Si (001) (2×1 phase, H-capped elsewhere), band of the rock of SiH2 bonded to Ge and Si (mixed with the rock of SiH3 bonded to Si; motion of the slab's own bonds; one mode per cell) at the reacting site after the step Si2H6(g) → Si2H5* + H* (at the two atoms of one dimer (bare Si and bare Ge)), 2.4 nm² cell / r²SCAN+rVV10 (remark: not checked against measurements; this method's intensities are noisy on Si and Ge, and weak ones by twofold or more; the product may have lower forms; less sure, as it couples to atoms that were held) / IR intensity per cell with the field normal to the surface: 3.1 km/mol
a-SiO2 terminated by OH at an areal density of 4.1 nm⁻², band of the Si-O stretch of OH bonded to Si (mixed with the motion of the slab's own bonds; the lower in wavenumber of 2 such; one mode per cell) at the reacting site before the step O-H* + Si2Cl6 → O-Si(SiCl3)Cl2* + HCl (SiCl3 = trichlorosilyl), 1.5 nm² cell / rev-vdW-DF2 (remark: not checked against measurements; one small patch, and a learned potential made the glass; less sure, as it couples to atoms that were held) / IR intensity per cell with the field normal to the surface: 1.5 km/mol